- Ca35PtN12Te18 (P1): r2SCAN+rVV10 volume 24.4 Å^3/atom